{"formula": "low-density amorphous InGaZnO4 (5.24 g/cm³)", "case": "O atom (bonded to 1 In, 1 Ga and 1 Zn; 2.31 Å from the defect) at an O vacancy (charge +2; the missing O was bonded to 2 Ga and 2 Zn; nearest metals Zn at 1.8 Å, Zn at 2.5 Å, Ga at 2.5 Å, Ga at 2.6 Å and Zn at 3.5 Å)", "xc": "r2SCAN", "remark": "such values missed their lab check; a learned potential made the glass; includes a lasting rearrangement of the glass", "quadrupole coupling C_Q of ¹⁷O [MHz]": 6.09, "field-gradient asymmetry η": 0.17}